Calculated properties

C2 La1 (Fm-3m, #225) / rSCAN / density of states within about 0.2 eV of the Fermi level: 0.860 states/eV per atom / mean Fermi velocity: 5.282 10⁵ m/s
Cr1 Mo1 N3 V1 (P3m1, #156) / DFT-PBEsol (remark: doubtful) / density of states within about 0.2 eV of the Fermi level: 0.539 states/eV per atom / spin polarisation near the Fermi level: -19.77 % / shear modulus (Hill average): 142.6 GPa / Young's modulus (Hill average): 371.7 GPa / elastic constant C11: 529.7 GPa / elastic constant C12: 196.4 GPa
As3 Ba2 Pd2 Pt2 (I-4m2, #119) / OFR2 / density of states within about 0.2 eV of the Fermi level: 0.437 states/eV per atom
Mn4NiC2As (P-6m2), +1.6% biaxial strain in the (11-20) plane / DFT-r2SCAN / density of states within about 0.2 eV of the Fermi level: 0.556 states/eV per atom / spin polarisation near the Fermi level: -32.84 % / largest spin moment on one atom: 2.948 μB
Al1 Au1 Sc1 (P-62m, #189), on the lattice of ScAuIn / r2SCAN+SOC / density of states within about 0.2 eV of the Fermi level: 0.292 states/eV per atom
Cu1 Os1 Sc2 (P4/mmm, #123) / DFT-HSE06 / density of states within about 0.2 eV of the Fermi level: 0.415 states/eV per atom / mean Fermi velocity: 6.144 10⁵ m/s / shear modulus (Hill average): 55.99 GPa / Young's modulus (Hill average): 143.6 GPa / elastic constant C11: 225.4 GPa / elastic constant C12: 73.24 GPa
Ag3 Al1 Co4 (Cm, #8) / DFT-PBEsol / density of states within about 0.2 eV of the Fermi level: 0.973 states/eV per atom / spin polarisation near the Fermi level: -62.62 % / largest spin moment on one atom: 1.615 μB
Pd1 Si2 Zr2 (Immm, #71) / v2-sregTM / density of states within about 0.2 eV of the Fermi level: 0.616 states/eV per atom